Calculated properties

Cu2ZnSiS2Se2 (C2)
functional: r2SCAN meta-GGA
softest optical mode frequency at q = 0 (negative if unstable): 72.94 cm-1